Calculated properties

[DFT (r2SCAN)] Y4BSe3 (Cmmm): bulk modulus = 80 GPa
[DFT (PBEsol)] Rb2NaAs (P63/mmc): bulk modulus = 15 GPa